Computed values

At the r2SCAN-D4/SMD//B3LYP-D4 level, OH⁻ attack on the Si-C bond of Si(OH)-CH2 at one corner of cage Si4(CH2)6, the remaining corners capped with H, in water (cluster model of SiC) (3 added explicit waters, c(etchant) = 1 mol/L, along the associative path) (remark: this method missed its lab check) shows a ΔG of the reactant complex vs. separated reactants (25 °C) of -4.4 kJ mol⁻¹, a free energy of the Si–O bond-forming transition state TS1 relative to the isolated reactants at 25 °C of 86.8 kJ mol⁻¹, a G(adduct intermediate) − G(separated reactants) at 25 °C of 79.5 kJ mol⁻¹, a G(TS2) − ΣG(isolated reactants) for Si–C bond breaking with H transfer at 25 °C of 125.6 kJ mol⁻¹ and a G_rel of the product complex (25 °C, reference: infinitely separated reactants) of -73.5 kJ mol⁻¹.
At the HSE06 ΔSCF on r2SCAN+rVV10 geometries level, a Hf atom (in C4H13HfN2O; bonded to 2 N and O, and to 2 O of the surface) of the adsorbed product of the step O-Hf(NMe2)3* + H2O → O-Hf(NMe2)2(OH)* + HNMe2 (earlier: Hf(NMe2)4 binds at O-H and loses NMe2 as HNMe2) on amorphous HfO2 with 6.7 OH per nm² (coverage 0.84 per nm²) (remark: its lab check passed, but had no case like this; one small patch, and a learned potential made the glass; its calibration, in a metal, may not carry over; the product may have lower forms; less sure for a transition metal in a compound) shows a Hf 4f7/2 binding energy (referenced to the vacuum level of the adsorbate-free surface, calibrated to one measured line) of 20.30 eV.
At the HSE06 on r2SCAN geometries level, O on As's site at the As core of the Lomer edge dislocation in GaAs in F-43m (Burgers vector 1/2⟨110⟩, line along ⟨110⟩, glide plane (001), core structure: 5/7 ring, one defect per 16.0 Å of line) (remark: the same calculation in r2SCAN missed its lab check in Si; includes the potential of a charged line, which depends on the cell; the crystal between the cell's cores is strongly sheared) shows a segregation energy to the dislocation with EF at VBM + 0.28 eV, sign chosen so that positive means attraction of 1.42 eV and a segregation energy to the dislocation with EF at VBM + 0.69 eV, sign chosen so that positive means attraction of 1.48 eV.
According to DFT (r2SCAN), an O atom (bonded to 2 Ga and 1 Zn; 2.74 Å from the defect) at interstitial H (charge +1; as a hydroxyl; nearest metals Zn at 2.4 Å, Zn at 2.6 Å, Ga at 2.6 Å, In at 2.8 Å and Ga at 2.8 Å) in amorphous In-Ga-Zn-O (In:Ga:Zn = 1:1:2) (remark: not checked against measurements; a learned potential made the glass; without the cell's charged background, about 0.2 eV higher per unit of positive charge; with the core hole its sign may differ) has an initial-state chemical shift of the O 1s binding energy from its mean in the defect-free film of 0.32 eV and an initial-state O 1s core-level binding energy shift relative to the same atom in the defect-free structure of 0.27 eV.